Computed values

## wurtzite AlN [P6₃mc, hexagonal], complex of a Li dopant on an Al site and an O dopant on a N site, charge 0, spin 1/2, about Cs symmetry, nucleus: N with 3 Al at 1.82 to 1.85 Å and 1 Li at 1.92 Å, 3.31 Å from the atom with the most spin, mean of 2 alike
r²SCAN on HSE06 geometries results
remark: in a test radical the isotropic part was over 25% off the all-electron value
isotropic ¹⁴N hyperfine coupling a: 5.64 MHz
axial ¹⁴N hyperfine coupling b (A∥ = a + 2b): 3.33 MHz